{"compound": "Li4AlRuO6", "space_group": "C2", "method": "r2SCAN", "mean Bader charge (Li) [e]": 0.90, "mean Bader charge (Al) [e]": 2.58, "mean Bader charge (Ru) [e]": 2.08, "mean Bader charge (O) [e]": -1.38}